First-principles data

Crystal	Case	Functional	Remark	Optical permittivity normal to (0001)
bulk wurtzite Al0.75Y0.25N	ordered alloy with zigzag chains of the rarer cation, stress-free	PBEsol on r2SCAN+rVV10 geometries	not checked against measurements	5.39